cubic Cs2LiCo(CN)6 (Fm-3m, no. 225)
functional: r²SCAN
frequency of the strongest IR mode: 320 cm^-1
integrated IR intensity (strongest peak): 954 km/mol
ΣI_IR: 2315 km/mol
ω_LO,max: 2193 cm^-1

θ-CuAl2 (I4/mcm, no. 140)
functional: r²SCAN
average phonon frequency of the Cu atoms: 178 cm^-1
average phonon frequency of the Al atoms: 227 cm^-1